formula  space group  method  formation energy from the elements [eV atom⁻¹]
Ca2 Ga3 Zn1  Cm  r2SCAN  -0.55
C16H14AuI3N2S4  P21/m  r²SCAN+rVV10  -0.02
NaGaBr2  P4/mmm  r²SCAN+rVV10  -1.12
Ca2 In5 Mg1  I4/mmm  r2SCAN  -0.39
I1 Mn1 O6 Rb1  P312  r2SCAN  -1.24
Co2 F2 Mg1 O8 P2  P$\bar{1}$  r²SCAN+U  -2.26
Ag1 F1 Ni1 O4 S1  P$\bar{1}$  r²SCAN+U  -1.45
Pt1 Sb5 Ti10  I422  r2SCAN  -0.64